compound	theory	remark	result
melt-quenched amorphous Ti0.61Ta0.39Ox	r2SCAN with HSE06's shift	a learned potential made the glass	calculated Tauc-plot optical bandgap 4.145 eV; index of refraction at 633 nm 2.294
amorphous Al51Y28Si21 oxide	r2SCAN+rVV10	a learned potential made the glass; this method failed its lab check; its conductivities tend to be low	κAF at 600 K 1.14 W/mK
melt-quenched amorphous silicon yttrium oxynitride (Si0.65Y0.35O0.97N0.57)	DFT-HSE06	a learned potential made the glass	calculated gap with tail states 4.567 eV
amorphous Zr54Cu46	DFT-r2SCAN	a learned potential made the glass	phonon heat capacity Cv(500 K) in the harmonic approximation 0.313 kJ/(kg K); phonon heat capacity Cv(600 K) in the harmonic approximation 0.314 kJ/(kg K)